a-In-Ga-Zn-O (In:Ga:Zn = 5:1:3) containing an O_i defect (at a site where it rests at charge 0 as a peroxide ion, with O bonded to Zn at 1.97 Å, In at 2.35 Å, and O bonded to In at 2.11 Å, In at 2.16 Å) was studied in HISS (remark: a learned potential made the glass; not checked against measurements, and a related check on crystals missed; a single hole may be bound too weakly; one site in one model), where its charge-state transition level (2-/-) under the CBM equals 1.46 eV and its charge-state transition level (2-/-) referenced to the VBM equals 1.48 eV.
a-In-Ga-Zn-O (In:Ga:Zn = 2:3:1) containing an O_i defect (at a site where it rests at charge 0 as a peroxide ion, with O bonded to In at 2.11 Å, In at 2.17 Å, and O bonded to In at 2.12 Å, In at 2.12 Å) was studied in r²SCAN (remark: a learned potential made the glass; not checked against measurements, and a related check on crystals missed; a single hole may be bound too weakly; one site in one model; includes a lasting rearrangement of the glass; a lower form of another sort isn't counted; the holes would rather be in the valence band), where its charge-state transition level (2-/-) under the CBM equals 1.45 eV and its charge-state transition level (2-/-) referenced to the VBM equals -0.05 eV.
Within HSE06 (relaxed in HSE06), two H at a single O vacancy site in amorphous Ga Zn oxide with Ga and Zn in the atomic ratio 1:5 (mean over sites) (remark: a learned potential made the glass; not checked against measurements; the RPA puts such levels lower in energy) is found to have a charge-state transition level (0/2+) under the CBM of 0.03 eV and a CTL (+2/0) depth from the CBM, including any downhill hop at each charge of 0.06 eV.
Interstitial As in ferroelectric LiNbO3 in R3c was studied in HSE (remark: a lower state may be missing; the host's gap is unsure; the guest may have taken a host atom's site; this method missed its lab check), where its charge-state transition level (-/3+) under the CBM equals 0.83 eV.
V_O defect in amorphous In-Ga-Zn oxide, In/Ga/Zn = 1/4/1 (mean over sites) was studied in r²SCAN (remark: a learned potential made the glass; not checked against measurements; the RPA puts such levels lower in energy; some of its traps are shallow in r2SCAN, and may ionise in a larger cell), where its CTL (+2/0) depth from the CBM, including any downhill hop at each charge equals -0.10 eV.
Within r²SCAN, the N dopant at the O site of amorphous In-Zn-O with cation ratio In:Zn = 5:1 (at an O site originally bonded to In at 2.04 Å, In at 2.07 Å, In at 2.11 Å) (remark: a learned potential made the glass; not checked against measurements, and a related check on crystals missed; a single hole may be bound too weakly; one site in one model; includes a lasting rearrangement of the glass) is found to have a charge-state transition level (-/0) under the CBM of -0.23 eV and a charge-state transition level (-/0) referenced to the VBM of 1.03 eV.
Within HSE06 (relaxed in HSE06), interstitial molecular O$_{2}$ in amorphous In-Ga-Zn-O with In:Ga:Zn of 1:1:2 (at a site beside a void where it rests at charge 0 as a triplet O2 molecule, with O bonded to Zn at 2.38 Å, Zn at 2.41 Å, and O bonded to no metal) (remark: a learned potential made the glass; not checked against measurements, and a related check on crystals missed; one site in one model) is found to have a charge-state transition level (2-/0) under the CBM of 0.71 eV, a charge-state transition level (-/0) under the CBM of 0.65 eV and a charge-state transition level (2-/-) under the CBM of 0.77 eV.
Within r²SCAN, a-In-Ga-Zn-O (In:Ga:Zn = 5:1:6) containing an O_i defect (at a site where it rests at charge 0 as a peroxide ion, with O bonded to Zn at 1.97 Å, Zn at 1.99 Å, and O bonded to In at 2.15 Å, In at 2.24 Å) (remark: a learned potential made the glass; not checked against measurements, and a related check on crystals missed; a single hole may be bound too weakly; one site in one model; a lower form of another sort isn't counted) is found to have a charge-state transition level (-/0) under the CBM of 0.05 eV.
Within r²SCAN, N on O's site in amorphous Ga-Zn oxide (Ga:Zn = 2:1) (at an O site originally bonded to Ga at 1.83 Å, Ga at 1.84 Å, Zn at 2.02 Å) (remark: a learned potential made the glass; not checked against measurements, and a related check on crystals missed; the RPA puts such levels lower in energy; one site in one model) is found to have a charge-state transition level (-/+) under the CBM of 1.11 eV.
Within HSE06 (relaxed in HSE06), substitutional Cl at the O site in low-density amorphous InGaZnO$_{4}$ (ρ = 5.53 g/cm³) (at an O site originally bonded to Ga at 1.86 Å, Zn at 1.94 Å, In at 2.32 Å, In at 2.40 Å) (remark: a learned potential made the glass; not checked against measurements; one site in one model; one of its charges may have a lower form; the ion has left its site, so it's more like an interstitial near a neutral vacancy; includes a lasting rearrangement of the glass; a lower form of another sort isn't counted) is found to have a charge-state transition level (-/+) under the CBM of -0.20 eV.
Within HSE, a substitutional H on an O site in amorphous tin zinc oxide (Sn/Zn = 2/1) (mean over sites) (remark: a learned potential made the glass; not checked against measurements; the RPA puts such levels lower in energy; some of its traps are shallow in r2SCAN, and may ionise in a larger cell; at some sites another trap is over 1 eV lower) is found to have a charge-state transition level (-/+) under the CBM of -0.79 eV and a CTL (+1/-1) depth from the CBM, including any downhill hop at each charge of -1.01 eV.
an H atom trapped in an O vacancy in amorphous In-Ga-Sn-Zn oxide (In:Ga:Sn:Zn = 2:1:1:2) (mean over sites) was studied in DD-PBE0 (remark: a learned potential made the glass; not checked against measurements; some of its traps are shallow in r2SCAN, and may ionise in a larger cell; at some sites another trap is over 1 eV lower), where its charge-state transition level (-/+) under the CBM equals -0.48 eV and its CTL (+1/-1) depth from the CBM, including any downhill hop at each charge equals -0.53 eV.
Within HSE06 (relaxed in HSE06), interstitial H in amorphous In-Ge oxide (In:Ge = 5:1) (155-atom sample no. 2) (remark: a learned potential made the glass; not checked against measurements; the RPA puts such levels lower in energy; corrected for the glass's own relaxation) is found to have a charge transition level ε(+1/-1) below the CBM using the lowest-energy site of each charge state (-1 state restricted to the hydride) of -1.48 eV and an energy of the conduction band minimum relative to the (+1/-1) transition level, between each charge state's most favourable site of -0.92 eV.
Within r²SCAN with HSE06 band edges, a molybdenum interstitial defect in ferroelectric LiTaO$_{3}$ in R3c (remark: a lower state may be missing; less sure for a partly filled d or f shell; the host's gap is unsure; the guest may have taken a host atom's site) is found to have a charge-state transition level (0/2+) under the CBM of 1.13 eV.
Within DD-RSH-CAM, Ge on S's site in 2H-MoS2 in P63/mmc is found to have a charge-state transition level (2-/-) under the CBM of 0.42 eV.
Within DD-PBE0, interstitial molecular O$_{2}$ in amorphous indium gallium oxide (In:Ga = 2:1) (at a site beside a void where it rests at charge 0 as a triplet O2 molecule, with O bonded to In at 2.33 Å, In at 2.52 Å, and O bonded to In at 2.64 Å, In at 2.65 Å) (remark: a learned potential made the glass; not checked against measurements, and a related check on crystals missed; one site in one model) is found to have a charge-state transition level (2-/-) under the CBM of 1.16 eV.
the F dopant at the O site of amorphous Ga-Zn-O with cation ratio Ga:Zn = 1:1 (at an O site originally bonded to Ga at 1.92 Å, Ga at 1.96 Å, Zn at 2.00 Å, Zn at 2.21 Å) was studied in DD-PBE0 (remark: a learned potential made the glass; not checked against measurements; one site in one model), where its charge-state transition level (-/+) under the CBM equals 0.20 eV.
Within HSE, an O vacancy in amorphous In-Al oxide (In:Al = 2:1) (mean over sites) (remark: a learned potential made the glass; not checked against measurements; the RPA puts such levels lower in energy; leaves out sites that trap nothing, so probably too deep for the whole film; some of its traps are shallow in r2SCAN, and may ionise in a larger cell) is found to have a charge-state transition level (0/2+) under the CBM of -0.23 eV, a CTL (+2/0) depth from the CBM, including any downhill hop at each charge of -0.30 eV and a depth of the +2/0 charge-transition level below the conduction-band minimum, same site for both charge states of 0.12 eV.
Within DD-PBE0, F on O's site in amorphous Ga-Zn oxide (Ga:Zn = 5:1) (at an O site originally bonded to Ga at 1.85 Å, Ga at 1.85 Å, Ga at 1.89 Å) (remark: a learned potential made the glass; not checked against measurements; one site in one model; one of its charges may have a lower form; the ion has left its site, so it's more like an interstitial near a neutral vacancy; it settled at another place or with other bonds) is found to have a charge-state transition level (-/+) under the CBM of 0.65 eV.
the nitrogen-on-oxygen substitutional defect in amorphous indium-gallium-zinc oxide (In:Ga:Zn molar ratio of 4:1:1) (at an O site originally bonded to In at 2.04 Å, In at 2.09 Å, In at 2.12 Å) was studied in HSE (remark: a learned potential made the glass; not checked against measurements, and a related check on crystals missed; a single hole may be bound too weakly; one site in one model), where its charge-state transition level (0/+) under the CBM equals 0.23 eV and its charge-state transition level (0/+) referenced to the VBM equals 2.04 eV.
the nitrogen-on-oxygen substitutional defect in amorphous indium-gallium-zinc oxide (In:Ga:Zn molar ratio of 1:2:1) (at an O site originally bonded to Ga at 1.82 Å, Ga at 1.87 Å, In at 2.08 Å) was studied in DD-PBE0 (remark: a learned potential made the glass; not checked against measurements, and a related check on crystals missed; one site in one model; includes a lasting rearrangement of the glass), where its charge-state transition level (-/+) under the CBM equals 1.41 eV.
Within HISS, a-In-Hf-Zn-O (In:Hf:Zn = 3:1:2) containing an H_i defect (145-atom sample no. 5) (remark: a learned potential made the glass; not checked against measurements) is found to have a charge transition level ε(+1/-1) below the CBM using the lowest-energy site of each charge state (-1 state restricted to the hydride) of -0.31 eV and an energy of the conduction band minimum relative to the (+1/-1) transition level, between each charge state's most favourable site of 0.09 eV.
A nickel interstitial defect in α-AlF$_{3}$ was studied in HSE (remark: a lower state may be missing; less sure for a partly filled d or f shell; the host's gap may be too narrow; this method missed its lab check), where its charge-state transition level (-/+) under the CBM equals 1.75 eV and its charge-state transition level (2-/-) under the CBM equals 0.57 eV.
V_O defect in amorphous Ga-Sn-Zn oxide, Ga/Sn/Zn = 1/2/4 (mean over sites) was studied in HSE (remark: a learned potential made the glass; not checked against measurements; the RPA puts such levels lower in energy; some of its traps are shallow in r2SCAN, and may ionise in a larger cell), where its charge-state transition level (0/2+) under the CBM equals -0.02 eV, its CTL (+2/0) depth from the CBM, including any downhill hop at each charge equals -0.03 eV and its depth of the +2/0 charge-transition level below the conduction-band minimum, same site for both charge states equals 0.19 eV.
Within HSE, interstitial H in amorphous In-Y oxide (In:Y = 5:1) (mean over sites) (remark: a learned potential made the glass; not checked against measurements; the RPA puts such levels lower in energy) is found to have a (+1/-1) CTL below the CBM (hydridic H only at charge -1) of -0.92 eV.
Within DD-PBE0, a-In-Ga-Zn-O (In:Ga:Zn = 1:3:6) containing an O_i defect (at a site where it rests at charge 0 as a peroxide ion, with O bonded to Zn at 1.92 Å, Zn at 1.95 Å, Zn at 2.24 Å, and O bonded to Zn at 1.98 Å, Zn at 2.10 Å) (remark: a learned potential made the glass; not checked against measurements, and a related check on crystals missed; a single hole may be bound too weakly; one site in one model; includes a lasting rearrangement of the glass) is found to have a charge-state transition level (-/0) under the CBM of 1.92 eV, a charge-state transition level (2-/-) under the CBM of 1.84 eV and a charge-state transition level (-/0) referenced to the VBM of 2.02 eV.
the Cl dopant at the O site of amorphous In-Zn-O with cation ratio In:Zn = 1:5 (at an O site originally bonded to Zn at 1.94 Å, Zn at 1.94 Å, Zn at 2.03 Å, Zn at 2.14 Å) was studied in HISS (remark: a learned potential made the glass; not checked against measurements; one site in one model; one of its charges may have a lower form; includes a lasting rearrangement of the glass), where its charge-state transition level (-/+) under the CBM equals -1.09 eV.
interstitial H in amorphous In-W oxide (In:W = 14:1) (mean over samples) was studied in DD-PBE0 (remark: a learned potential made the glass; not checked against measurements; single trapped electrons weren't searched, and may be lower in hybrids), where its charge transition level ε(+1/-1) below the CBM using the lowest-energy site of each charge state (-1 state restricted to the hydride) equals -0.92 eV.
Vanadium on the lanthanum site in A-type La$_{2}$O$_{3}$ was studied in HSE (remark: less sure for a partly filled d or f shell; r2SCAN misplaces the host's 4f levels; a charge may not be stable; the host's gap may be too narrow; this method missed its lab check), where its charge-state transition level (3-/2-) under the CBM equals 0.20 eV.
Within HSE, interstitial molecular O$_{2}$ in amorphous In-Ga-Zn-O with In:Ga:Zn of 2:1:2 (mean over sites beside voids) (remark: a learned potential made the glass; not checked against measurements, and a related check on crystals missed) is found to have a charge-state transition level (2-/-) under the CBM of 0.36 eV.
Within HSE06 (relaxed in HSE06), H at an interstitial site in amorphous In-Nb oxide (In:Nb = 5:1 at. ratio) (mean over sites) (remark: a learned potential made the glass; not checked against measurements; the RPA puts such levels lower in energy; single trapped electrons weren't searched, and may be lower in hybrids; some of its traps are shallow in r2SCAN, and may ionise in a larger cell) is found to have a charge-state transition level (-/+) under the CBM of -0.45 eV and a CTL (+1/-1) depth from the CBM, including any downhill hop at each charge of -0.41 eV.
interstitial H in amorphous In2O3 (in cells of 150 atoms) (150-atom sample no. 4) was studied in HISS (remark: a learned potential made the glass; not checked against measurements), where its charge transition level ε(+1/-1) below the CBM using the lowest-energy site of each charge state (-1 state restricted to the hydride) equals -1.23 eV and its energy of the conduction band minimum relative to the (+1/-1) transition level, between each charge state's most favourable site equals -0.61 eV.